Calculated properties

With r²SCAN, we obtain for ZnIn3PTe4 (P1) a volume of 32 Å3/atom.
Calculations on Mg2Cd2ZnTe5 (R3m, No. 160) with PBEsol yield a Debye temperature Θ_D from the average sound velocity of 175.6 K.
Calculations on Cs3RbHFBr2 (Pm, No. 6) with r2SCAN+D3(BJ) (remark: doubtful: it includes the strain energy of another functional's geometry) yield a heat of formation of -1.8 eV/atom.
Calculations on NaHSe (P21/m, No. 11) with HSE06 yield a frequency of the lowest Γ-point optical mode (negative values denote imaginary frequencies) of 52.59 cm-1.
With PBEsol, we obtain for Nb2Sn (Fmmm, No. 69) (remark: doubtful: it relaxed to a cell whose proportions differ from the given one's by over 8%) an average DOS within approximately ±0.4 eV of the Fermi level of 0.549 states/eV per atom.
With HSE06, we obtain for Zn3Se2Te (Imm2, No. 44) a calculated bandgap energy of 2.1 eV.
Calculations on FePdCu2 (P4mm) (+1% uniaxial strain along [100]) with r²SCAN (remark: without LO-TO splitting) yield a highest optical phonon frequency at Γ of 254 cm-1.
Calculations on Si3GeSn2 (I-4m2) (+3% biaxial strain in the (001) plane) with PBEsol+SOC yield an E_strained − E_unstrained of 14.40 meV/atom and an average in-plane stress (σ_xx + σ_yy)/2 (tensile > 0) of 2.948 GPa.
Calculations on Sr3ZnN2O (P4/mmm, No. 123) (fixed Ba3ZnN2O cell) with HSE06 yield a calculated bandgap energy of 1.3 eV.
With SevenNet-0 (machine-learned potential), we obtain for BaLaCu2Bi2 (P-3m1, No. 164) a bulk modulus of 45 GPa.
Calculations on ScZrIn6 (P4/mmm, No. 123) with PET-MAD-S 1.6 (machine-learned potential) yield a frequency of the lowest Γ-point optical mode (negative values denote imaginary frequencies) of 56.61 cm-1.
With CHGNet 0.3.0 (machine-learned potential), we obtain for gamma-SrRh2As2 (remark: without LO-TO splitting) a highest optical phonon frequency at Γ of 220 cm-1.
Calculations on ordered InP0.5Sb0.5 (R3m, No. 160) with MACE-MPA-0+D3(BJ) (machine-learned potential) yield a frequency of the lowest Γ-point optical mode (negative values denote imaginary frequencies) of 25.83 cm-1.
Calculations on RuPtCuAl3 (I4/mmm, No. 139) with TM yield an average DOS within approximately ±0.4 eV of the Fermi level of 0.242 states/eV per atom.
With HSE06, we obtain for ScRh2Ni (P4/mmm, No. 123) (remark: without LO-TO splitting) a highest optical phonon frequency at Γ of 260 cm-1.
With SCAN+rVV10, we obtain for Sn6AsP5 (Cm, No. 8) an electron effective mass of 0.10 m_e.